Calculated properties

- Y₂CS (#166), neutral S self-interstitial, 28-atom host supercell: HISS computed largest Eg near the Fermi energy 1.030 eV, computed HOMO-LUMO gap 1.030 eV
- IrSnS4 (C2/m), sheet, 1 layer: r2SCAN+SOC (remark: doubtful: it includes the strain energy of another functional's geometry) formation energy -0.42 eV/atom
- TiTaB3 (Cmcm), (001) surface, 7.7 Å film: PBEsol+DMFT largest screened d-shell local moment in the paramagnetic phase 0.087 Bohr magnetons, maximum short-time (τ = 0) d-shell moment 1.550 Bohr magnetons, ratio of the quasiparticle effective mass to the band mass 1.041
- Pt₂NiCu₅ (#55), neutral Pt antisite on the Ni site, 32-atom supercell, referenced to the pure elements: r2SCAN+rVV10 formation energy E_f -0.16 eV
- V₃Ru₄Ni (#139), (100)-oriented surface, 4.2-Å-thick slab: BEEF-vdW average DOS within approximately ±0.2 eV of the Fermi level 1.461 states/eV per atom
- ZrTaNbMoS8 (Pmm2): SCAN+rVV10 (remark: doubtful) V/N 19.9 Å³ per atom
- MgCu₂SnTe₄ (#111): PET-OMAD-S (machine-learned potential) stiffness matrix element C44 20.06 GPa, Hill-averaged Poisson ratio 0.350
- Fe₅B₂Si (#140), Cd at the Si position, 1-in-4 replacement: PBEsol (remark: doubtful: it relaxed to a cell whose proportions differ from the given one's by over 8%) substitutional energy 3.94 eV